compound	system	method	remark	oxygen-17 quadrupolar coupling C_Q [MHz]
amorphous In-Ga oxide (In:Ga = 2:1)	O atom (bonded to 3 In and 1 Ga at 2.03 to 2.21 Å), defect-free, quenched sample 5	r²SCAN with semicore states	such values missed their lab check; a learned potential made the glass	-1.70